DFT results

[PBEsol] tetragonal AuAlSnS4 (No. 82): mean atomic volume = 22.8 Å3/atom
[PBEsol] trigonal Al6PAs2Sb3 (No. 156): heat of formation = -0.23 eV/atom
[MS-PBEl] tetragonal IrPt4 (No. 87), -1% uniaxial strain along [110]: average DOS within approximately ±0.2 eV of the Fermi level = 1.445 states/eV per atom, strain-induced change in total energy = 1.301 meV atom⁻¹, uniaxial stress (tension positive) = -2.884 GPa
[r²SCAN] rhombohedral Cd7S2Te5 (No. 160): mean atomic volume = 32.3 Å3/atom
[HSE06] tetragonal CoNi2MgC (No. 123) (remark: doubtful: the cells may be in different spin or electronic states, so their differences needn't come from the stated change): average DOS within approximately ±0.4 eV of the Fermi level = 0.334 states/eV per atom, Co3MgC–Ni3MgC mixing energy (Pm-3m endmembers as reference) = 48.73 meV atom⁻¹
[HSE06] rhombohedral LaYBi2 (No. 166) (remark: without LO-TO splitting): maximum zone-center phonon frequency (no LO-TO splitting) = 161 cm^-1
[PBEsol] cubic ScIrCo4 (No. 216) (remark: without LO-TO splitting): maximum zone-center phonon frequency (no LO-TO splitting) = 360 cm^-1
[HSE06] tetragonal Mg2NbPd3 (No. 123) (remark: without LO-TO splitting): maximum zone-center phonon frequency (no LO-TO splitting) = 294 cm^-1
[PET-OMat-S (machine-learned potential)] tetragonal Ta4CoSi (No. 97), -1.6% uniaxial strain along [110]: mean atomic volume = 15.8 Å3/atom
[PBEsol] rhombohedral Be3Zn2S5 (No. 160): heat of formation = -0.95 eV/atom
[SevenNet-l3i5 (machine-learned potential)] AlB2-type ZrB2 (No. 191), -2.4% uniaxial strain along [1-100]: min. optical phonon freq. at Γ (imag. as negative) = 340.7 cm^-1
[MACE-MPA-0 (machine-learned potential)] orthorhombic HfZrCo2Zn (No. 44): min. optical phonon freq. at Γ (imag. as negative) = 109.4 cm^-1